Computed values

When CaAl$_2$Se$_4$ [R$\bar{3}$m, no. 166] is calculated with r2SCAN meta-GGA, the magnetic moment per atom is 0.0 μB per atom. When Mn3Al10 [P63/mmc] is calculated with r2SCAN meta-GGA, the magnetic moment per atom is 0.0 μB per atom. When In2MoO5 [C2/c] is calculated with r2SCAN+U (remark: the magnetic order is undecided), the magnetic moment per atom is 0.2 μB per atom. When Be3Bi2P4 [P-3m1] is calculated with r2SCAN+rVV10, the magnetic moment per atom is 0.0 μB per atom. We ran r2SCAN meta-GGA on W$_2$NiC$_2$ [Imm2, no. 44] (remark: the magnetic order is undecided) and found that its magnetic moment per atom is 0.1 μB per atom. We ran r2SCAN meta-GGA on Hf$_3$O$_4$ [P2$_1$, no. 4] and found that its magnetic moment per atom is 0.0 μB per atom. When CuAlTe2 [I-42d] is calculated with r2SCAN meta-GGA, the magnetic moment per atom is 0.0 μB per atom. We ran r2SCAN+rVV10 on NaCdBi [F-43m] and found that its magnetic moment per atom is 0.0 μB per atom. We ran r2SCAN meta-GGA on K$_3$Ca$_2$Ni$_4$Fe$_2$O$_{16}$ [P$\bar{3}$m1, no. 164] (remark: the magnetic order is undecided) and found that its magnetic moment per atom is 0.2 μB per atom. When LaAlO$_3$ [C2/c, no. 15] is calculated with r2SCANh, the magnetic moment per atom is 0.0 μB per atom. When YCr$_2$SiC [Cmcm, no. 63] is calculated with r2SCAN meta-GGA, the magnetic moment per atom is 0.0 μB per atom. When Ag$_2$TeO$_2$ [Pc, no. 7] is calculated with r2SCAN+rVV10, the magnetic moment per atom is 0.0 μB per atom.